HSE06 gives CaMg2Sb2 (space group P-3m1) a calculated least direct gap of 2.10 eV.

HSE06+D3 predicts that NbBrCl (space group P-1) has a calculated least direct gap of 1.04 eV, a density of 5.49 g/cm³ and an energy above competing phases of 80 meV/atom.

r²SCAN gives Sr2(PO4)I (space group P21/c) a calculated least direct gap of 4.94 eV.

HSE06 predicts that AgCuI2 (space group I-42d) has a calculated least direct gap of 2.43 eV.

HSE06 predicts that NdMnPO (space group P4/nmm) (remark: 4f levels left out) has a calculated least direct gap of 1.86 eV.

HSE06 predicts that half-Heusler ZrIrAs (space group F-43m) has a calculated least direct gap of 1.13 eV.

r2SCAN+rVV10 gives LiAlTe2 (space group P-4m2) a calculated least direct gap of 2.06 eV.

HSE06 gives BiCuSe2 (space group P63mc) a calculated least direct gap of 0.75 eV.

HSE06 gives TlCd2Cl7 (space group R-3m) a calculated least direct gap of 1.59 eV.

r²SCAN predicts that LiMg2F5 (space group Pmn21) has a calculated least direct gap of 8.17 eV.

HSE06+D3 gives Nb2WO6(SeO4)2 (space group C2) a calculated least direct gap of 4.43 eV, a density of 4.61 g/cm³ and an energy above competing phases of 78 meV/atom.

HSE06 predicts that Th2N2Se (space group P-3m1) has a calculated least direct gap of 2.45 eV.